Simulation summary

cubic HfPtSi in F-43m, No. 216 by MACE-MPA-0 (machine-learned potential) (remark: without LO-TO splitting) => highest phonon wavenumber at q = 0 (without LO–TO splitting) 274 cm-1
trigonal Hg2SSeTe2Zn2 in P3m1, No. 156 by rSCAN => V/N 28 Å3/atom
Pb2SSe, ultrathin sheet, +0.5% in-plane biaxial strain by DFT-HSE06 => computed E_gap 1.8 eV
rhombohedral Co3GeRuSi3 in R3, No. 146, biaxially strained by +0.75% in the (0001) plane by DFT-PBEsol => mean density of states in a window of roughly ±0.2 eV centred on EF 0.640 states/eV per atom, spin polarization near EF -41.20 %, largest local spin magnetic moment μ_spin 0.276 μB, strain energy 1.575 meV/atom